Calculations on tetragonal Rh4CoHf5 (P4/mmm, No. 123) with r²SCAN + SOC yield a μ_orb of Co (spins ∥ c) of 0.073 Bohr magnetons and a μ_orb of Co (spins ∥ a) of 0.073 Bohr magnetons.